Computed values

Q: What does HISS give for Be on Ga's site next to a vacancy of N in wurtzite GaN [P63mc] (net spin 0 μB at charge +2 and 1 μB at charge +1) (remark: one charge is never the lowest (negative U); such values missed their lab check)?
A: The emission linewidth at 0 K for electron capture by the +2 charge state is 0.42 eV and the emission linewidth at 0 K for hole capture by the +1 charge state is 0.42 eV.

Task: estimate the HSE result for substitutional B on the Be site in wurtzite beryllia (overall spin moment 1 μB when the defect charge is -2, 0 μB when it is -3, metastable arrangement when it is -3) (remark: it has rearranged away from the named sites; one charge is never the lowest (negative U); such values missed their lab check).
Answer: emission linewidth at 0 K for hole capture by the -3 charge state 0.85 eV